Computed values

Ta₄Ti (R-3m) (under biaxial strain of -2.4% in the (0001) plane) was studied in HISS, where its calculated band gap equals 0.00 eV.
Within PBEsol, ordered Mg₀.₅Cd₀.₅GeP₁.₅As₀.₅ (P1) (+4.5% uniaxial strain parallel to [010]) is found to have a lowest optical phonon at the zone centre (negative if imaginary) of 66.83 cm⁻¹.
Within r2SCAN, GaSc₂P (Cmcm) (+1% (001) biaxial strain, out-of-plane dimension fixed) is found to have a density of states within about 0.2 eV of the Fermi level of 0.481 states/eV per atom, an energy relative to the unstrained cell of 2.352 meV/atom and a mean in-plane stress, positive in tension of 1.934 GPa.
Within HSE06, ZnTe (zinc telluride) (R3m) is found to have a calculated band gap of 2.25 eV. In the lab, ZnTe (phase not stated) shows a band gap of 2.26 eV (300 K, direct; zincblende and wurtzite not distinguished).